{"formula": "VAl3", "sg": "No. 139", "case": "D0₂₂-type, [100] shear on (010), only the resolved shear stress nonzero", "xc": "RPBE", "shear force per unit deformed area at 1.4% shear strain [GPa]": 1.77, "shear force per unit deformed area at 3.5% shear strain [GPa]": 4.40, "shear force per unit deformed area at 7% shear strain [GPa]": 8.60, "shear force per unit deformed area at 10.5% shear strain [GPa]": 12.4, "shear force per unit deformed area at 14% shear strain [GPa]": 15.7, "shear force per unit deformed area at 17.5% shear strain [GPa]": 18.4}
{"formula": "single Ir adatom on single-layer WSe2 with its in-plane lattice constant expanded by 3% in both directions", "xc": "HSE06+D3(BJ)//r²SCAN+rVV10", "remark": "the same calculation in r2SCAN+rVV10 missed its lab check on metal adatoms", "adatom binding energy relative to the free atom (negative = bound) [eV]": -2.744}